Simulation summary

HSE06 run on LaTiS3 (space group Pnma) finished: calculated minimum direct band gap = 1.25 eV
HSE06 run on intermetallic CsK2Ga9 (space group I-4m2) finished: calculated minimum direct band gap = 0.58 eV, calculated band gap in the presence of spin-orbit coupling = 0.37 eV
HSE06 run on RbUO2(AsO4) (space group C2/c) finished: calculated minimum direct band gap = 4.49 eV, calculated band gap in the presence of spin-orbit coupling = 4.19 eV, calculated lowest direct energy gap with spin–orbit effects = 4.19 eV
HSE06 run on CsCrP2Se5S2 (space group C2) finished: calculated minimum direct band gap = 2.66 eV
GW (G0W0 from r²SCAN) run on In3GaN4 (indium gallium nitride) (space group Cm) finished: calculated minimum direct band gap = 0.83 eV, VBM quasiparticle weight Z = 0.69, quasiparticle renormalization factor Z at the CBM = 0.73, calculated band gap in the presence of spin-orbit coupling = 0.83 eV, calculated lowest direct energy gap with spin–orbit effects = 0.83 eV
HSE06 run on C12H17KO (space group P21) finished: calculated minimum direct band gap = 3.89 eV, calculated band gap in the presence of spin-orbit coupling = 3.88 eV
HSE06 run on ScGa2MoO6 (scandium gallium molybdenum oxide) (space group C2/c) finished: calculated minimum direct band gap = 2.95 eV
r²SCAN+rVV10 run on TlOH (space group P21) finished: calculated minimum direct band gap = 2.64 eV, calculated band gap in the presence of spin-orbit coupling = 1.37 eV
HSE06 run on Tutton salt Rb2Mn(SO4)2·6H2O finished: calculated minimum direct band gap = 5.33 eV
HSE06 run on KFe(HSO4)(SO4)·2H2O (space group P1) finished: calculated minimum direct band gap = 4.29 eV
HSE06 run on Pr2NiO4 (praseodymium nickel oxide) (space group Cmce) (remark: 4f levels left out) finished: calculated minimum direct band gap = 4.05 eV
HSE06 run on RbErP2O7 (space group P21/c) (remark: 4f levels left out) finished: calculated minimum direct band gap = 6.94 eV
HSE06 run on Pr2OCl3 (space group C2/m) (remark: 4f levels left out) finished: calculated minimum direct band gap = 1.68 eV
HSE06 run on Cs2Sr2AsP (space group P4mm) finished: calculated minimum direct band gap = 1.99 eV, calculated band gap in the presence of spin-orbit coupling = 1.82 eV
GW (G0W0 from r²SCAN) run on Sr2FeSbO6 (space group I4/m) finished: calculated minimum direct band gap = 3.07 eV, calculated band gap in the presence of spin-orbit coupling = 3.08 eV, VBM quasiparticle weight Z = 0.73, quasiparticle renormalization factor Z at the CBM = 0.65
HSE06 run on CsSrCdBr5 (cesium strontium cadmium bromide) (space group C2/c) finished: calculated minimum direct band gap = 4.67 eV, calculated band gap in the presence of spin-orbit coupling = 4.53 eV, calculated lowest direct energy gap with spin–orbit effects = 4.53 eV